r2SCAN molecular dynamics gives the recoil ejection of HfCl2 from the surface of amorphous HfO2 with 6.7 OH per nm², then modified (added HCl: 5.0 per nm²) (kick along the outward normal to the group HfCl2 as a whole, which has 4 Hf-O and 1 Hf-Cl bonds to the surface and whose Hf lies 1.85 Å below the highest atom, 1.19 nm² cell at 0 K, one trajectory after a recoil of 7.127 eV, the departing fragment being the kicked atoms with any ligands that hung on them, less any that have broken away) (remark: may be off, as the trajectory didn't conserve energy well; a learned potential made the glass) a maximum restoring force on the departing fragment of 5.35 eV/Å and a rise of the departing fragment at the peak restoring force of 0.64 Å.